First-principles data

[ωB97M-V//ωB97X-D3(BJ)] gas-phase dissociation Pd(MeCp)(allyl)⁻ (rearranged) → Pd(allyl) + MeCp⁻ (remark: not checked against measurements): dissociation energy D_0 = 1.88 eV
[HSE06] monoclinic gallium(III) oxide, substitutional As on the Ga site (As_Ga), charge +1, spin 1/2, on the Ga site with 4 O at a mean 1.84 Å, about Cs symmetry, nucleus: Ga with 6 O at 1.93 to 2.07 Å, 3.35 Å from the atom with the most spin, mean of 2 alike (remark: this charge is never the stable one; the isotropic part lacks core polarization): isotropic hf interaction constant a of ⁶⁹Ga = 36.6 MHz, b(⁶⁹Ga) (axial hf term, A∥ = a + 2b) = 2.75 MHz